First-principles data

We ran r2SCAN+rVV10 on rescaled r2SCAN geometries on O interstitial migration in scandium trialuminide (Al3Sc) in Pm-3m, cubic (remark: not checked against measurements) and found that its migration barrier for diffusion in three dimensions (without zero-point energy) is 0.58 eV and its migration barrier for diffusion in three dimensions (with zero-point energy from r2SCAN) is 0.54 eV.
When H migration by the interstitial mechanism in WN in Pm-3m is calculated with r2SCAN+rVV10 on rescaled r2SCAN geometries (remark: not checked against measurements), the migration barrier for diffusion in three dimensions (without zero-point energy) is 1.84 eV and the migration barrier for diffusion in three dimensions (with zero-point energy from r2SCAN) is 1.79 eV.
We ran RPBE on rescaled r2SCAN geometries on H interstitial migration in hafnium metal (Hf) in P63/mmc, hexagonal (remark: the same calculation in r2SCAN missed its lab check on activation energies) and found that its migration barrier for diffusion in three dimensions (without zero-point energy) is 0.44 eV and its migration barrier for diffusion in three dimensions (with zero-point energy from r2SCAN) is 0.40 eV.
When O interstitial migration in iridium (Ir) in Fm-3m, cubic is calculated with RPBE on rescaled r2SCAN geometries (remark: the same calculation in r2SCAN missed its lab check on diffusivities), the migration barrier for diffusion in three dimensions (without zero-point energy) is 2.22 eV and the migration barrier for diffusion in three dimensions (with zero-point energy from r2SCAN) is 2.17 eV.
We ran RPBE on rescaled r2SCAN geometries on F migration by the interstitial mechanism in W in Pm-3n (remark: not checked against measurements) and found that its migration barrier for diffusion in three dimensions (without zero-point energy) is 0.50 eV and its migration barrier for diffusion in three dimensions (with zero-point energy from r2SCAN) is 0.50 eV.
When S interstitial migration in nickel monoaluminide (NiAl) in Pm-3m, cubic is calculated with RPBE on rescaled r2SCAN geometries (remark: not checked against measurements; the small cell strains the saddle, raising its energy), the migration barrier for diffusion in three dimensions (without zero-point energy) is 0.37 eV and the migration barrier for diffusion in three dimensions (with zero-point energy from r2SCAN) is 0.36 eV.
When B migration by the interstitial mechanism in TiAl in P4/mmm is calculated with r2SCAN+rVV10 on rescaled r2SCAN geometries (remark: not checked against measurements; run without spin, though r2SCAN would give the crystal moments), the migration barrier for diffusion in three dimensions (without zero-point energy) is 2.25 eV and the migration barrier for diffusion in three dimensions (with zero-point energy from r2SCAN) is 2.21 eV.
We ran RPBE on rescaled r2SCAN geometries on C interstitial migration in rhodium aluminide (RhAl) in Pm-3m, cubic (remark: not checked against measurements) and found that its migration barrier for diffusion in three dimensions (without zero-point energy) is 0.39 eV and its migration barrier for diffusion in three dimensions (with zero-point energy from r2SCAN) is 0.35 eV.
When He interstitial migration in copper dialuminide (CuAl2) in I4/mcm, tetragonal is calculated with PBEsol on rescaled r2SCAN geometries (remark: not checked against measurements), the migration barrier for diffusion in three dimensions (without zero-point energy) is 0.94 eV and the migration barrier for diffusion in three dimensions (with zero-point energy from r2SCAN) is 0.93 eV.
When F migration by the interstitial mechanism in Co in Fm-3m (ferromagnetic) is calculated with r2SCAN on rescaled RPBE geometries (remark: not checked against measurements; this functional tends to overestimate metals' moments), the migration barrier for diffusion in three dimensions (without zero-point energy) is 0.88 eV and the migration barrier for diffusion in three dimensions (with zero-point energy from RPBE) is 0.87 eV.
When B interstitial migration in ruthenium monoaluminide (RuAl) in Pm-3m, cubic is calculated with PBEsol on rescaled r2SCAN geometries (remark: not checked against measurements), the migration barrier for diffusion in three dimensions (without zero-point energy) is 1.38 eV and the migration barrier for diffusion in three dimensions (with zero-point energy from r2SCAN) is 1.33 eV.
When H migration by the interstitial mechanism in RuTi in Pm-3m is calculated with PBEsol on rescaled r2SCAN geometries (remark: not checked against measurements), the migration barrier for diffusion in three dimensions (without zero-point energy) is 0.31 eV and the migration barrier for diffusion in three dimensions (with zero-point energy from r2SCAN) is 0.29 eV.
We ran DFT-r2SCAN on C interstitial migration in titanium disilicide (TiSi2) in Fddd, orthorhombic (remark: not checked against measurements; the barrier for three-dimensional diffusion is at rougher settings) and found that its migration barrier for diffusion in three dimensions (without zero-point energy) is 1.08 eV and its migration barrier for diffusion in three dimensions (with zero-point energy) is 1.06 eV.
When Cl interstitial migration in ruthenium monosilicide (RuSi) in Pm-3m, cubic is calculated with r2SCAN+rVV10 on rescaled r2SCAN geometries (remark: not checked against measurements; the small cell strains the interstitial, raising its energy; the small cell strains the saddle, raising its energy), the migration barrier for diffusion in three dimensions (without zero-point energy) is 0.78 eV and the migration barrier for diffusion in three dimensions (with zero-point energy from r2SCAN) is 0.78 eV.
We ran RPBE on rescaled r2SCAN geometries on F interstitial migration in molybdenum (Mo) in Im-3m, cubic (remark: not checked against measurements) and found that its migration barrier for diffusion in three dimensions (without zero-point energy) is 0.19 eV and its migration barrier for diffusion in three dimensions (with zero-point energy from r2SCAN) is 0.16 eV.
When H interstitial migration in iridium monosilicide (IrSi) in Pnma, orthorhombic is calculated with PBEsol on rescaled r2SCAN geometries (remark: not checked against measurements), the migration barrier for diffusion in three dimensions (without zero-point energy) is 0.44 eV and the migration barrier for diffusion in three dimensions (with zero-point energy from r2SCAN) is 0.49 eV.
We ran PBEsol on rescaled r2SCAN geometries on H interstitial migration in titanium(IV) carbide (TiC) in Fm-3m, cubic (remark: not checked against measurements) and found that its migration barrier for diffusion in three dimensions (without zero-point energy) is 0.34 eV and its migration barrier for diffusion in three dimensions (with zero-point energy from r2SCAN) is 0.13 eV.
When C interstitial migration in dititanium nitride (Ti2N) in P42/mnm, tetragonal (at the energy minimum C displaces one N atom and sits on its lattice site) is calculated with PBEsol on rescaled r2SCAN geometries (remark: not checked against measurements; the lowest interstitial has a host atom off its site, which may take a high barrier to reach; in the undisturbed crystal it would dissolve less, bind to vacancies much more strongly and perhaps move faster; reaching this path from the most stable site may cost more), the migration barrier for diffusion in three dimensions (without zero-point energy) is 2.96 eV and the migration barrier for diffusion in three dimensions (with zero-point energy from r2SCAN) is 2.93 eV.
We ran r2SCAN+rVV10 on rescaled r2SCAN geometries on N interstitial migration in aluminium (Al) in Fm-3m, cubic (remark: the same calculation in r2SCAN missed its lab check on diffusivities) and found that its migration barrier for diffusion in three dimensions (without zero-point energy) is 1.06 eV and its migration barrier for diffusion in three dimensions (with zero-point energy from r2SCAN) is 1.02 eV.
We ran r2SCAN+rVV10 on rescaled r2SCAN geometries on F interstitial migration in tantalum(III) nitride (TaN) in P-6m2, hexagonal (remark: not checked against measurements; a lower path may have been missed) and found that its migration barrier for diffusion in three dimensions (without zero-point energy) is 4.92 eV and its migration barrier for diffusion in three dimensions (with zero-point energy from r2SCAN) is 4.88 eV.
When H interstitial migration in niobium trialuminide (NbAl3) in I4/mmm, tetragonal is calculated with r2SCAN+rVV10 on rescaled r2SCAN geometries (remark: not checked against measurements), the migration barrier for diffusion in three dimensions (without zero-point energy) is 1.03 eV and the migration barrier for diffusion in three dimensions (with zero-point energy from r2SCAN) is 1.02 eV.
When H migration by the interstitial mechanism in RhSi in Pnma is calculated with PBEsol on rescaled r2SCAN geometries (remark: not checked against measurements), the migration barrier for diffusion in three dimensions (without zero-point energy) is 0.56 eV and the migration barrier for diffusion in three dimensions (with zero-point energy from r2SCAN) is 0.59 eV.
We ran PBEsol on rescaled r2SCAN geometries on Cl interstitial migration in Ru-Al compound Ru2Al3 in I4/mmm, tetragonal (remark: not checked against measurements; reaching this path from the most stable site may cost more) and found that its migration barrier for diffusion in three dimensions (without zero-point energy) is 2.67 eV and its migration barrier for diffusion in three dimensions (with zero-point energy from r2SCAN) is 2.66 eV.
We ran PBEsol on rescaled r2SCAN geometries on Cl interstitial migration in cobalt monoaluminide (CoAl) in Pm-3m, cubic (remark: not checked against measurements; run without spin, though r2SCAN would give the crystal moments; the small cell strains the interstitial, raising its energy; the small cell strains the saddle, raising its energy) and found that its migration barrier for diffusion in three dimensions (without zero-point energy) is 0.31 eV and its migration barrier for diffusion in three dimensions (with zero-point energy from r2SCAN) is 0.29 eV.